Calculated properties

Within DFT-r2SCAN, tetragonal GaMg₂Sn (space group P4/mmm) is found to have a ΔEf of -0.10 eV per atom.
monoclinic Ca₂MnO₆Pa (space group P2₁/c) was studied in r2SCAN+U shifted to the HSE06 gap, where its direct absorption edge (α = 1 μm⁻¹) equals 3.65 eV, its calculated optical absorption onset relative to Eg equals 0.17 eV, its direct absorption edge (α = 10 μm⁻¹) equals 4.58 eV, its α_dir(589 nm) equals 0.00 per μm and its theoretical maximum power conversion efficiency of a 0.5 μm thick solar cell from direct absorption equals 0.5 %.
Within DFT-r2SCAN, Na2ZrOsO6 (space group Fm-3m) is found to have a 4d-projected local density of states at the Fermi level per eV per zirconium atom of 0.080, a 5d-projected local density of states at the Fermi level per eV per osmium atom of 1.35 and a 2p-projected local density of states at the Fermi level per eV per oxygen atom of 0.23.
cubic Co₄YZr (space group F4̄3m) was studied in r2SCAN+SOC, where its yttrium orbital moment m_orb for S ∥ a equals -0.008 Bohr magnetons, its zirconium orbital moment m_orb for S ∥ a equals -0.017 Bohr magnetons and its cobalt orbital moment m_orb for S ∥ a equals 0.069 Bohr magnetons.
Within DFT-r2SCAN, monoclinic Ca₂MgO₆Te (space group P2₁/c) is found to have an average Bader charge of Ca of 1.61 e, an average Bader charge of Mg of 1.77 e, an average Bader charge of Te of 3.45 e and an average Bader charge of O of -1.41 e.
Within r2SCAN+rVV10, KCuPuBr5 (space group C2/c) is found to have an effective hole mass parallel to b of 5.1 mₑ, an effective hole mass along a direction 8° from the a axis of 6.0 mₑ and a hole effective mass at 8 degrees from the direction perpendicular to the ab plane of 18 mₑ.
Within r2SCAN+rVV10, C10H18CdO9 (space group C2/c) is found to have a minimum H–O interatomic distance of 0.97 Å, a minimum H–C interatomic distance of 1.08 Å, a minimum C–O interatomic distance of 1.26 Å, a C–C nearest-neighbor distance of 1.39 Å and a minimum Cd–O interatomic distance of 2.28 Å.
monoclinic BiCa₂Pd₆Sb (space group C2/m) was studied in DFT-r2SCAN, where its electric field gradient Vzz at Ca equals -1.65 ×10²¹ V/m², its asymmetry parameter of the electric field gradient at Ca equals 0.93, its unsigned quadrupole coupling constant (QCC) of Ca equals 1.62 MHz, its highest nuclear quadrupole resonance frequency of calcium equals 0.316 MHz, its electric field gradient Vzz at Bi equals 35.1 ×10²¹ V/m² and its asymmetry parameter of the electric field gradient at Bi equals 0.46.